Si dangling bond (backed by three C) with added OH near the interface of SiO2 on the polar faces of 4H-SiC, Si-face (0001) 4H-SiC under study at interface 1 with SiO2, defect depth 0.8 Å in the 4H-SiC
functional: HSE06
remark: one site in one model; the site was built around H, so may be tight; a lower structure may be missing; not checked against measurements
binding energy (positive if bound) relative to a free OH radical (charge 0 before and after): 4.68 eV
binding energy (positive if bound) relative to a free OH radical (Fermi level at the VBM of 4H-SiC): 2.96 eV
binding energy (positive if bound) relative to a free OH radical (Fermi level at mid-gap of 4H-SiC): 4.53 eV
binding energy (positive if bound) relative to a free OH radical (Fermi level at the CBM of 4H-SiC): 4.60 eV